Calculations on the reaction O-SiH(NMe2)2* → O-SiH(NMeCH2)* + HNMe2 (hydrogen transfer between ligands; following O-H* + SiH(NMe2)3 → O-SiH(NMe2)2* + HNMe2; the grafted Si is bonded to one O of the surface) on α-cristobalite SiO2(101) with 4.9 single silanols per nm² (1.63 nm² cell) with r²SCAN+rVV10 yield a Bader atomic charge Q(Si) of the reacting atom in the transition-state structure of 3.12 e, a Bader atomic charge Q(C) of the reacting atom in the transition-state structure of -0.15 e, a Bader atomic charge Q(H) of the reacting atom in the transition-state structure of 0.43 e and a Bader atomic charge Q(N) of the reacting atom in the transition-state structure of -1.41 e.